First-principles data

Tl2TbYS4 (P2/m, No. 10)
functional: r2SCAN+rVV10
remark: 4f levels left out
calculated band gap: 1.73 eV

Sr4Sn4O11 (Pm, No. 6)
functional: GW (G₀W₀@r2SCAN)
calculated band gap: 1.02 eV

HgMoCl5 (P-1, No. 2)
functional: HSE06
calculated band gap: 3.26 eV

Cu2OI (I-42d, No. 122)
functional: HSE06
calculated band gap: 0.00 eV

Rh2FeSn (I4/mmm, No. 139)
functional: HSE06
calculated band gap: 0.00 eV

RbK3Na2Br6 (C2/m)
functional: HSE06
calculated band gap: 5.45 eV

KMgMoF6 (Imma, No. 74)
functional: HSE06
calculated band gap: 3.76 eV

Na3Cd2PaS6 (C2/m)
functional: HSE06
calculated band gap: 3.01 eV

ErGa2 (P6/mmm, No. 191)
functional: r2SCAN
remark: 4f levels left out
calculated band gap: 0.00 eV

Ag2AuSbSe4 (I-4)
functional: HSE06
calculated band gap: 0.00 eV

AcNp2O8 (C2/m, No. 12)
functional: r2SCAN
calculated band gap: 0.00 eV

YIn3Br6 (P2_1/c, No. 14)
functional: HSE06
calculated band gap: 3.39 eV

KCd2MnBr8 (P-1, No. 2)
functional: r2SCAN+U+rVV10
calculated band gap: 0.27 eV

ErBiCl6 (C2, No. 5)
functional: HSE06
remark: 4f levels left out
calculated band gap: 5.05 eV

Rb4Np3ZrS8 (R-3m, No. 166)
functional: r2SCAN+rVV10
calculated band gap: 0.00 eV

MnSbO4 (Cmmm, No. 65)
functional: HSE06
calculated band gap: 3.36 eV

LiAgBr2 (P-4m2, No. 115)
functional: HSE06
calculated band gap: 3.68 eV

BaPbCd2F8 (I-4m2, No. 119)
functional: HSE06
calculated band gap: 5.32 eV

Na6OTe2 (P-3m1)
functional: HSE06
calculated band gap: 2.25 eV

C6H13N15O5 (P-1, No. 2)
functional: HSE06
calculated band gap: 3.91 eV

CeSe2I2 (C2/m, No. 12)
functional: HSE06
calculated band gap: 1.53 eV

CdTe
functional: GW (G₀W₀@r2SCAN)
calculated band gap: 1.80 eV
lab value: band gap 1.44 eV (298 K)

MnPdTe (F-43m, No. 216)
functional: HSE06
calculated band gap: 0.00 eV

Sr2La2Mn4O11 (I4/mmm)
functional: HSE06
calculated band gap: 1.02 eV

C2H10GaN (C2/c)
functional: HSE06
calculated band gap: 6.43 eV

Na3Ag2IrO6 (C2/m, No. 12)
functional: HSE06
calculated band gap: 0.17 eV

Sr3Mn2GaO9 (P-3m1, No. 164)
functional: HSE06
calculated band gap: 0.00 eV

Ca5MgBr12 (C2/m, No. 12)
functional: HSE06
calculated band gap: 5.65 eV

Cs3Rb2KAs2 (P3m1, No. 156)
functional: HSE06
calculated band gap: 0.47 eV

Ge3As2P (C2/m, No. 12)
functional: HSE06
calculated band gap: 0.99 eV

NaPdCl4 (P2_1/c, No. 14)
functional: HSE06
calculated band gap: 1.99 eV

KPaV2O8 (P-3m1, No. 164)
functional: r2SCAN
calculated band gap: 3.46 eV